First-principles data

formula & space group & case & functional & remark & result \\
\hline
cubic ordered ZnS$_{0.25}$Se$_{0.75}$ & P$\bar{4}$3m, No. 215 & external pressure of 2 GPa & DD-r²SCANH & - & computed E$_{g}$^dir 3.001 eV \\
ZrIr2Ni & P4/mmm & - & r²SCAN & without LO-TO splitting & highest phonon wavenumber at q = 0 (without LO–TO splitting) 226 1/cm \\